Calculated properties

DFT-HSE06 gives HgIn2Se2 [R-3m] a ρ_calc of 5.598 g/cm³, an average distance from each atom to its closest neighbor of 2.926 Å, a lattice constant a of 4.038 Å, a length of lattice vector c of 37.07 Å and a mean bond length between the In site and its 4 nearest neighbours of 2.685 Å.
r2SCAN+D3(BJ) gives MgThIBr5 [Cm] a ρ_calc of 4.479 g/cm³, an average distance from each atom to its closest neighbor of 2.747 Å, a lattice constant a of 6.988 Å, a unit-cell parameter b of 11.78 Å, a length of lattice vector c of 7.053 Å and a lattice angle β of the conventional cell of 91.45 °.
r2SCAN+D3(BJ) gives MgHg2Cl6 [C2/m] a ρ_calc of 4.777 g/cm³, an average distance from each atom to its closest neighbor of 2.581 Å, a lattice constant a of 16.15 Å, a unit-cell parameter b of 3.787 Å, a length of lattice vector c of 7.348 Å and a lattice angle β of the conventional cell of 99.17 °.
DFT-r2SCAN predicts that Y6Sb3Te2Se [C2/m] has a ρ_calc of 5.945 g/cm³, an average distance from each atom to its closest neighbor of 2.999 Å, a lattice constant a of 13.68 Å, a unit-cell parameter b of 6.118 Å, a length of lattice vector c of 8.663 Å and a lattice angle β of the conventional cell of 108.3 °.
DFT-r2SCAN gives FrCsPtH2 [Cmcm] a ρ_calc of 6.774 g/cm³, an average distance from each atom to its closest neighbor of 2.269 Å, a lattice constant a of 6.355 Å, a unit-cell parameter b of 13.44 Å, a length of lattice vector c of 6.349 Å and a mean nearest-neighbour (NN) distance of francium for a coordination number of 5 of 3.197 Å.
DFT-r2SCAN gives CuAgB2S2Se2 [C2] a ρ_calc of 5.211 g/cm³, an average distance from each atom to its closest neighbor of 2.100 Å, a lattice constant a of 7.575 Å, a unit-cell parameter b of 9.157 Å, a length of lattice vector c of 5.226 Å and a lattice angle β of the conventional cell of 133.1 °.
DFT-r2SCAN gives B4As3P [P-43m] a ρ_calc of 4.716 g/cm³, an average distance from each atom to its closest neighbor of 2.018 Å, a lattice constant a of 4.722 Å, a mean nearest-neighbour (NN) distance of phosphorus for a coordination number of 4 of 1.991 Å and a mean nearest-neighbour (NN) distance of arsenic for a coordination number of 4 of 2.063 Å.
DFT-r2SCAN predicts that BaCuSn [Imm2] has a ρ_calc of 6.331 g/cm³, an average distance from each atom to its closest neighbor of 2.991 Å, a lattice constant a of 4.854 Å, a unit-cell parameter b of 8.331 Å, a length of lattice vector c of 8.292 Å and a mean bond length between the Cu site and its 3 nearest neighbours of 2.821 Å.
DFT-r2SCAN predicts that La4O4TeS [Cmmm] has a ρ_calc of 6.091 g/cm³, an average distance from each atom to its closest neighbor of 2.596 Å, a lattice constant a of 5.737 Å, a unit-cell parameter b of 12.91 Å, a length of lattice vector c of 5.737 Å and a mean bond length between the La site and its 4 nearest neighbours of 2.372 Å.
DFT-HSE06 gives LiRbK2OI2 [I4mm] a ρ_calc of 2.948 g/cm³, an average distance from each atom to its closest neighbor of 2.707 Å, a lattice constant a of 5.358 Å, a length of lattice vector c of 17.28 Å and a d_avg (Li site to first-shell neighbours) of 1.721 Å.
DFT-PBEsol predicts that ScZr3N4 [Cmmm] has a ρ_calc of 6.693 g/cm³, an average distance from each atom to its closest neighbor of 2.257 Å, a lattice constant a of 6.412 Å, a unit-cell parameter b of 9.051 Å, a length of lattice vector c of 3.203 Å and a mean bond length between the Zr site and its 6 nearest neighbours of 2.269 Å.
DFT-r2SCAN gives Cd2Zn2S3Se [Pm] a ρ_calc of 4.762 g/cm³, an average distance from each atom to its closest neighbor of 2.396 Å, a lattice constant a of 6.567 Å, a unit-cell parameter b of 4.015 Å, a length of lattice vector c of 7.020 Å and a lattice angle β of the conventional cell of 90.29 °.
DFT-PBEsol predicts that Pt2AuIn [P4/mmm] has a ρ_calc of 17.71 g/cm³, an average distance from each atom to its closest neighbor of 2.835 Å, a lattice constant a of 4.099 Å, a length of lattice vector c of 3.917 Å and a mean bond length between the Pt site and its 12 nearest neighbours of 2.856 Å.
DFT-r2SCAN predicts that Pt4Cu [I4/mmm] has a ρ_calc of 19.25 g/cm³, an average distance from each atom to its closest neighbor of 2.688 Å, a lattice constant a of 2.759 Å, a length of lattice vector c of 19.14 Å and a mean bond length between the Pt site and its 12 nearest neighbours of 2.758 Å.
r2SCAN+D3(BJ) predicts that Sr7CaP4 [R3m] has a ρ_calc of 2.631 g/cm³, an average distance from each atom to its closest neighbor of 2.938 Å, a lattice constant a of 8.807 Å, a length of lattice vector c of 21.91 Å, a mean nearest-neighbour (NN) distance of strontium for a coordination number of 3 of 2.997 Å and a mean nearest-neighbour (NN) distance of calcium for a coordination number of 3 of 2.842 Å.
DFT-r2SCAN gives IrPt [R-3m] a ρ_calc of 21.84 g/cm³, an average distance from each atom to its closest neighbor of 2.741 Å, a lattice constant a of 2.762 Å, a length of lattice vector c of 13.37 Å and a mean bond length between the Pt site and its 12 nearest neighbours of 2.751 Å.
DFT-r2SCAN predicts that strontium monoxide [Pm-3m] has a ρ_calc of 5.718 g/cm³, an average distance from each atom to its closest neighbor of 2.694 Å, a lattice constant a of 3.110 Å and a d_min(Sr–any atom) of 2.694 Å. As measured, SrO (cubic, Fm-3m) has a density of 4.99 g/cm³ (single crystal, 300 K).
DFT-r2SCAN gives Ru2CuAl6 [P-3m1] a ρ_calc of 4.835 g/cm³, an average distance from each atom to its closest neighbor of 2.508 Å, a lattice constant a of 4.097 Å, a length of lattice vector c of 10.10 Å and a mean bond length between the Ru site and its 8 nearest neighbours of 2.513 Å.
DFT-r2SCAN gives barium yttrium oxide [Fd-3m] (biaxially strained by +2.25% in the (110) plane) a ρ_calc of 4.987 g/cm³, an average distance from each atom to its closest neighbor of 2.343 Å, a smallest first-neighbour distance of oxygen of 2.302 Å, a longest O–neighbour distance in the first coordination sphere of 2.552 Å and a strain along the (110) plane normal of -2.131 %.
DFT-r2SCAN predicts that VPd [P2/m] has a ρ_calc of 9.419 g/cm³, an average distance from each atom to its closest neighbor of 2.665 Å, a lattice constant a of 2.667 Å, a unit-cell parameter b of 2.665 Å, a length of lattice vector c of 3.904 Å and a lattice angle β of the conventional cell of 90.02 °.
DFT-r2SCAN gives FeNiSb [P-62m] (remark: not the ground state) a ρ_calc of 8.471 g/cm³, an average distance from each atom to its closest neighbor of 2.547 Å, a lattice constant a of 6.261 Å, a length of lattice vector c of 4.093 Å and a mean nearest-neighbour (NN) distance of antimony for a coordination number of 9 of 2.635 Å.
DFT-r2SCAN predicts that BaAgPO4 [I-4] has a ρ_calc of 4.278 g/cm³, an average distance from each atom to its closest neighbor of 1.808 Å, a lattice constant a of 5.872 Å, a length of lattice vector c of 7.658 Å and a mean bond length between the Ba site and its 4 nearest neighbours of 2.603 Å.
r2SCAN+D3(BJ) gives ZrPt2S5Se [P3m1] a ρ_calc of 6.604 g/cm³, an average distance from each atom to its closest neighbor of 2.458 Å, a lattice constant a of 3.601 Å, a length of lattice vector c of 16.14 Å and a mean bond length between the Zr site and its 6 nearest neighbours of 2.601 Å.
DFT-r2SCAN predicts that Al2AuZn3 [R-3m] has a ρ_calc of 7.753 g/cm³, an average distance from each atom to its closest neighbor of 2.702 Å, a lattice constant a of 5.104 Å, a length of lattice vector c of 12.73 Å and a mean bond length between the Al site and its 16 nearest neighbours of 3.045 Å.